1. D0c Pt3Al, Ga_Al defect, site fraction 1/8: PET-OMat-S (machine-learned potential) substitution energy 1.0 eV
2. dugganite-type Pb3Mn3P2TeO14: PBEsol+DMFT (remark: not the ground state) largest lasting moment of a d shell in the paramagnet 4.839 μB, largest instantaneous moment of a d shell 4.856 μB
3. Pt2Ni8Ga (C2/m), (110) face, 3.5 Å thick film: PBEsol surface energy 2.6 J/m2
4. ThNAt (P4/nmm), 2D sheet, number of layers: 3: HSE06+D3(BJ) ionization potential 6.1 eV
5. Rb2HOBr (P2_1/m), (010) face, 8.8 Å thick film: HSE06 ionization potential 5.8 eV
6. Na2TaNbO6 (R3): HSE06 computed band gap 4.1 eV
7. Na2CdGeO4 (I-4), Ge_Cd× defect, supercell size: 40 atoms: r²SCAN computed widest gap near the Fermi level 1.823 eV, computed gap between filled and empty levels 1.823 eV
8. W11Mo5 (Pm), neutral Mo vacancy (site 3 of 4), 32-atom cell: BEEF-vdW density of states within about 0.4 eV of the Fermi level 0.519 states/eV per atom
9. ordered Nb3Se0.75S0.25 (Fm-3): r²SCAN density of states within about 0.4 eV of the Fermi level 0.528 states/eV per atom, energy of mixing from Nb3S and Nb3Se in the Pm-3n structure 3.112 meV/atom
10. Sb3AsS6 (P2_1/m), Br_S defect (site 3 of 6), site fraction 1/24: LDA (remark: doubtful: it includes the strain energy of another functional's geometry) substitution energy -0.5 eV
11. Ag2Au6Al (Immm): r²SCAN bulk modulus 140 GPa
12. PbBi2SnO6 (R-3), neutral Sn-on-Pb antisite, 40-atom cell: r2SCAN+D3(BJ) computed widest gap near the Fermi level 1.388 eV, computed gap between filled and empty levels 1.388 eV